Computed values

## triclinic NbHfWO6 in P1
DFT-HSE06 results
remark: doubtful
formation energy: -2.3 eV/atom

## kesterite ZnAg2GeS4 in I-4
DFT-r2SCAN results
formation energy: -0.5 eV/atom
expt.: ZnAg2GeS4 (phase not stated): formation enthalpy -448.9 kJ/mol (298.15 K, from equilibrium with GeS, Ge and ZnS, extrapolated from about 500 K, EMF of galvanic cells)

## HfNi4Cu in F-43m
WC results
remark: doubtful: it includes the strain energy of another functional's geometry
formation energy: -0.4 eV/atom

## rhombohedral BaSb2Te4 in R-3m
rVV10 results
formation energy: -0.5 eV/atom